DFT results

Formula, Space group, Case, Functional, Calculated band gap [eV]
C2ClNO, P-1, -, HSE06+D3(BJ), 5.13
BaSrAgBi, F-43m, "+4.5% biaxial strain in the (111) plane, other dimensions held", HLE16, 0.28